rev-vdW-DF2 run on NH3 adsorbed on Ru(0001) precovered with 7.9 O per nm², 1.02 nm² cell finished: nearest-neighbour N_ads–Ru_surf distance = 2.19 Å, internal N-H bond length of the adsorbate = 1.03 Å
RPBE run on atomic N adsorbed on bare RuO2(110), coverage 0.85 per nm² (remark: the slab's magnetism is unchecked; at best metastable, as a reacted form is lower in r2SCAN+rVV10) finished: shortest interfacial N-Ru bond, adsorbate N to substrate Ru = 1.61 Å